We ran DFT (PBEsol) on a monoclinic SnGe2SeTe2(010) slab (Cm) (thickness t = 4.2 Å) and found that its EA is 4.00 eV.

We ran HSE06 hybrid DFT on ZrNbNiP (P21/m) and found that its mean density of states in a window of roughly ±0.2 eV centred on EF is 0.570 states/eV per atom.

We ran DFT-LDA on the (100) surface of CsGeTaS5 (P-1) (13.2 Å film) and found that its valence band maximum below the vacuum level is 5.35 eV.

When Nb3Cr (Fm-3m) is calculated with r2SCAN meta-GGA, the mean density of states in a window of roughly ±0.4 eV centred on EF is 1.242 states/eV per atom.

When the (111) surface of Ca2Rh6B (Fm-3m) (14.0 Å film) is calculated with r2SCAN meta-GGA, the average distance from each atom to its closest neighbor is 2.265 Å, the slab thickness between the outermost nuclei is 12.53 Å and the shortest interatomic distance is 2.073 Å.

When Bi substituting for Hf in RaSrHfSnO6 (F-43m) (1 in 4) is calculated with HLE16, the total magnetic moment per cell is 0.926 μ_B and the highest spin magnetic moment among all atomic sites is 0.180 μ_B.

We ran DFT (PBEsol) on neutral C_i in orthorhombic V5Co (Cmmm) (36-atom simulation cell, Co-rich chemical potentials) and found that its defect formation enthalpy ΔHf is -0.64 eV.

We ran r2SCAN meta-GGA on As substituting for Te (site 2 of 3) in Cd4SeTe3 (Pc) (1 in 12) and found that its theoretical largest spacing between adjacent energy levels near the Fermi level is 0.860 eV and its theoretical energy gap between occupied and unoccupied states is 0.000 eV.